bare (111)-oriented copper surface, C atom (bonded to 3 H and Si; one of 2 alike) of intact adsorbed SiMe2(OMe)2, surface coverage 1.14 nm⁻² by r2SCAN ΔSCF on r2SCAN+rVV10 geometries (remark: not checked against measurements) => initial-state part of the C 1s shift (relative to C bonded to 3 H and Si in gaseous SiMe2(OMe)2, after adding the adsorbate-free surface's work function) 1.56 eV
Ir(111) surface with a 1/4 ML (2×2) oxygen overlayer in fcc hollow sites, C atom (bonded to 2 H and 2 C; one of 5 alike) of intact adsorbed (1,5-cyclooctadiene)(ethylcyclopentadienyl)iridium, surface coverage 0.98 nm⁻² by r2SCAN ΔSCF on r2SCAN+rVV10 geometries (remark: not checked against measurements) => initial-state part of the C 1s shift (relative to C bonded to 2 H and 2 C in gaseous Ir(EtCp)(cod), a mean over 5 such atoms, after adding the adsorbate-free surface's work function) 1.93 eV
bare (111)-oriented palladium surface, C atom (in C6H18N3Si; bonded to 3 H and N; 4.7 Å above the adsorbate-free surface's top heavy atom; one of 5 alike) of reacted SiH(NMe2)3 (split into C6H18N3Si (on Pd) and H (on Pd)), surface coverage 0.95 nm⁻² by r2SCAN ΔSCF on r2SCAN+rVV10 geometries (remark: not checked against measurements; other products may be lower) => initial-state part of the C 1s shift (relative to C bonded to 3 H and N in gaseous SiH(NMe2)3, after adding the adsorbate-free surface's work function) 1.81 eV
SiO2/4H-SiC (polar faces), C atom (bonded to 4 Si at 1.79 to 1.86 Å; 2.8 Å from the defect's centre; 1.6 Å into the 4H-SiC from the interface at the Si face (0001) of 4H-SiC) at interstitial H (charge 0; spin moment 1 μB; 1.2 Å into the amorphous SiO2 from the interface at the Si face (0001) of 4H-SiC) in a stack by PBEsol ΔSCF on HSE06 geometries (remark: atoms' shifts narrowly missed their lab check; one small model of the interface) => initial-state contribution to the C 1s core-level shift relative to the same atom without the defect 0.69 eV, final-state relaxation contribution to the C 1s BE shift vs. the same atom with no defect -0.09 eV
bare Ta(110), C atom (in C8H10O2Ru; bonded to 3 H and C; one of 2 alike) of the adsorbed product of the step Ru(dmbd)(CO)3 → Ru(dmbd)(CO)2* + CO* (dmbd = 2,3-dimethylbutadiene), coverage 0.81 per nm² by r2SCAN ΔSCF on r2SCAN+rVV10 geometries (remark: not checked against measurements; the product may have lower forms) => initial-state part of the C 1s shift (relative to C bonded to 3 H and C in gaseous Ru(dmbd)(CO)3, after adding the adsorbate-free surface's work function) 0.34 eV
bare β-Si3N4(0001), C atom (bonded to 2 F and 2 C; C-F 1.33 Å, C-C 1.57 to 1.58 Å; one of 3 alike) of intact adsorbed octafluorocyclobutane, coverage 0.67 per nm² by r2SCAN ΔSCF on r2SCAN+rVV10 geometries (remark: not checked against measurements; the surface is metastable, as it has a lower form; at best metastable, as a reacted form is lower) => initial-state part of the C 1s shift (relative to C bonded to 2 F and 2 C in gaseous C4F8) 0.86 eV
bare Cu2O(111) surface, C atom (in C2H5; bonded to 2 H and C, and to O of the surface) of reacted AlEt3 (split into C4H10Al (on Cu and O) and C2H5O (with O from the slab, with no bond to the surface)), surface coverage 0.81 nm⁻² by r2SCAN ΔSCF on r2SCAN+rVV10 geometries (remark: not checked against measurements; another termination may be more stable; the surface is metastable, as it has a lower form; other products may be lower) => initial-state core-level binding-energy shift of C 1s relative to C bonded to 2 H, C and Al in TEAl gas 3.41 eV
bare TiN(100) surface, C atom (in C6H14N; bonded to 3 H and C; one of 4 alike) of the adsorbed product of the step SiH3* → SiH2* + H* (earlier: SiH3(NiPr2) dissociates at its bond to NiPr2), surface coverage 0.86 nm⁻² by r2SCAN ΔSCF on r2SCAN+rVV10 geometries (remark: not checked against measurements; the product may have lower forms) => C 1s core-level shift in the initial-state approximation (referenced to C bonded to 3 H and C in gas-phase SiH3(NiPr2), with the pre-adsorption work function added) -0.45 eV
bare AlN(10-10), C atom (in CH3; bonded to 3 H, and to Al of the surface) of reacted SiMe3(NMe2) (split into C4H12NSi (on Al and N) and CH3 (on Al)), coverage 1.08 per nm² by r2SCAN ΔSCF on r2SCAN+rVV10 geometries (remark: not checked against measurements; other products may be lower) => initial-state shift ΔE_init(C 1s) relative to C bonded to 3 H and Si in a free Me3SiNMe2 molecule -0.20 eV
bare (111)-oriented rhodium surface, C atom (in C8H13Pt; bonded to H, 2 C and Pt; one of 4 alike) of the adsorbed product of the step Pt(MeCp)Me3 → Pt(MeCp)Me2* + Me*, surface coverage 1.01 nm⁻² by r2SCAN ΔSCF on r2SCAN+rVV10 geometries (remark: not checked against measurements; the product may have lower forms) => initial-state part of the C 1s shift (relative to C bonded to H, 2 C and Pt in gaseous Pt(MeCp)Me3, C-C 1.43 Å, C-Pt 2.33 Å, after adding the adsorbate-free surface's work function) 1.43 eV
clean (100) facet of the cubic polymorph of TaN (distorted structure), C atom (bonded to H, 2 C and Ru; one of 6 alike) of intact adsorbed Ru(EtCp)2, surface coverage 0.65 nm⁻² by r2SCAN ΔSCF on r2SCAN+rVV10 geometries (remark: not checked against measurements; the thin slab distorts; the surface is metastable, as it has a lower form; a lower magnetic state wasn't used; partly dissociated, with a bond stretched by over 18%; the slab is probably too thin, so it may be 0.4 eV off; a bond of the surface opens) => initial-state part of the C 1s shift (relative to C bonded to H, 2 C and Ru in gaseous Ru(EtCp)2, a mean over 6 such atoms, after adding the adsorbate-free surface's work function) 0.05 eV